Nb diffusion along the Mo(110)/Ti-terminated TiN(111) coincidence interface, lattices matched 14:13 by surface cells, in-plane rotation 0.8°, TiN lattice strained to fit by 0.2% and -2.7%
functional: r²SCAN
remark: this method missed its lab check; an idealized interface
migration barrier of the pair of substitutional Nb and a vacancy on Mo sites (along [-111]): 1.44 eV
migration barrier of the pair of substitutional Nb and a vacancy on Mo sites (along [1-12]): 1.44 eV